{"formula": "In4As3N", "sg": "Pm-3m", "xc": "PET-OMAD-S (machine-learned potential)", "remark": "doubtful: the cell and its end members may not have kept one structure", "energy of mixing from InN and InAs in the Fm-3m structure [meV/atom]": 283.3}
{"formula": "In2AsN", "sg": "P4/mmm", "xc": "vdW-DF-C09", "remark": "doubtful: it includes the strain energy of another functional's geometry", "energy of mixing from InN and InAs in the Fm-3m structure [meV/atom]": 424.6}